First-principles data

r2SCAN gives orthorhombic CsCuO (space group Cmcm, #63) a total magnetic moment per atom of 0.00 Bohr magnetons per atom.